r2SCAN+rVV10 predicts that C12H30O24Sm2 (P-1) has an effective mass of holes at 10° to the a-axis of 6.0 m₀ and a hole effective mass mh* at 11° from [010] of 29 m₀.

r2SCAN+rVV10 gives Rb2CuAs (Cmcm) a b-axis hole effective mass of 2.7 m₀, a hole effective mass along [100] of 3.5 m₀ and a mh* (∥ c) of 3.7 m₀.